amorphous InGaZnO4 quenched at 270 K/ps, O atom (bonded to 2 Ga; 2.62 Å from the defect) at interstitial H (charge +1; as a hydroxyl; nearest metals Zn at 2.5 Å, In at 2.8 Å, In at 2.8 Å, Ga at 3.0 Å and In at 3.1 Å); r²SCAN (remark: not checked against measurements; a learned potential made the glass; without the cell's charged background, about 0.2 eV higher per unit of positive charge; with the core hole its sign may differ); initial-state O 1s core-level shift (CLS) from the mean O binding energy in the defect-free film -0.25 eV; change in the atom's initial-state O 1s binding energy on introducing the defect 0.03 eV